First-principles data

Formula; Space group; System; Functional; Remark; Result
PtSn2Se6; P-31m, #162; 2D form, N = 2 layers; HSEsol; -; CBM depth below vacuum 4.59 eV
Zn2AgPd (110) surface; P4/mmm, #123; thickness t = 4.0 Å; PBEsol; -; E_vac − EF 4.57 eV
Rh4Cr (110) surface; I4/m, #87; thickness t = 12.6 Å; rVV10; doubtful: it includes the strain energy of another functional's geometry; surface energy σ 2.76 J/m²
Ti3Zr5N8; P4/mmm, #123; P incorporated on the N sublattice (site 2 of 5), doped with 12.5% phosphorus; HSE06; -; near-Fermi-level density of states (DOS, window half-width ≈ 0.4 eV) 0.329 states/eV per atom
rock-salt InSe; Fm-3m; Nb substituting for In, 1 in 16; r2SCAN; -; "lattice parameter a 5.869 Å; average of the 6 shortest interatomic distances from the doping site 2.634 Å; volume change per atom 0.241 %"
W2NbTa; Fm-3m, #225; -; r2SCAN; -; lattice parameter a 6.454 Å
Rh2Cr; P63/mmc, #194; -; PBEsol; -; theoretical bandgap energy 0.00 eV
stannite-type ZnCu2GeTe4; -; Zr incorporated on the Zn sublattice, 1 out of 4; LDA; doubtful: it includes the strain energy of another functional's geometry; substitution energy 0.21 eV